- BH₃ adsorbed on the Rh(111) surface with 1.9 preadsorbed acetylacetonate ligands per nm², 1.57 nm² cell, acac: acetylacetonate: RPBE//rev-vdW-DF2 (remark: the same calculation in rev-vdW-DF2 missed its lab check on clean surfaces) adsorption energy E_ads (negative = bound) -1.83 eV
- the reaction Mo(N(CH3)2)(NH)* + H* → Mo(NH)* + HN(CH3)2* on Mo/N-terminated β-Mo2N(001): rev-vdW-DF2 (remark: this method missed its lab check; the saddle is only one stage's, and another may be higher; a much lower path may exist; DFT didn't follow the whole path) energy barrier measured from the isolated adsorbed reactants 2.06 eV
- Sc(N(CH3)2)3 adsorbed on Al/Sc-terminated Al3Sc(111): optB88-vdW//rev-vdW-DF2 (remark: the same calculation in rev-vdW-DF2 missed its lab check on binding energies) harmonic Gibbs free energy of adsorption at 10 Pa and 200 °C -1.33 eV, harmonic Gibbs free energy of adsorption at 10 Pa and 300 °C -1.01 eV, harmonic Gibbs free energy of adsorption at 10 Pa and 400 °C -0.69 eV
- aqueous reaction with reactants CH₃C(O)OOH and GeH₂(OH)(SiH₃) and products CH₃COOH and GeH₂(OH)(OSiH₃), in pure water, 1 M undissociated molecules, continuum solvation only: ωB97M-V/SMD//B3LYP-D4 (remark: checked against only a few measurements) free energy of reaction ΔGr (T = 25 °C) -454.2 kJ mol⁻¹, reaction electronic energy -461.7 kJ mol⁻¹
- boron nitride (space group No. 216), [100] tensile deformation with full transverse and shear relaxation: RPBE (remark: past the first instability in r2SCAN) tensile stress (true) at 27.5% extension 150.6 GPa, tensile stress (true) at 30% extension 157.4 GPa, tensile stress (true) at 32.5% extension 162.8 GPa, tensile stress (true) at 35% extension 167.0 GPa, tensile stress (true) at 37.5% extension 169.9 GPa, tensile stress (true) at 40% extension 171.7 GPa
- the aqueous equilibrium [PtCl2(OH)2(H2O)2] ⇌ [PtCl2(OH)3(H2O)]⁻ + H⁺: ωB97M-V/SMD//B3LYP-D4 with 12 explicit outer waters plus a DLPNO-CCSD(T) correction found without them (remark: the same calculation in ωB97M-V/SMD missed its lab check; the method's mean absolute error on like measurements is 1.9 log units) pKa (25 °C) 2.1
- Mg-doped anatase TiO₂ with 1 Mg substituting for Ti and 1 oxygen vacancy per 12 formula units, space group P1, fully optimized lattice, most stable atomic arrangement found, axes referred to ideal anatase with a ≤ b: PBEsol (remark: not checked against measurements; an anion lies between two sites, so this means little; includes local shifts around the defects) mean Ti polar displacement along the a axis 0.005 Å, average polar displacement of Ti along b 0.071 Å, c component of the average Ti polar displacement 0.051 Å, formal-charge ionic polarization 13.9 μC cm⁻²
- clean β-Ga₂O₃(010), ligand transfer O* + NbF5 → O-NbF4* + F*, which hands F to a top Ga atom (originally bonded to 3 O), 1.37 nm² surface cell: ωB97M-V//r²SCAN+rVV10 (remark: not checked against measurements; a higher saddle may lie on the way; a ligand has nearly transferred in the adsorbed state; the saddle may be that of another motion; the surface is metastable, as it has a lower form) barrier height measured from the adsorbed state 0.21 eV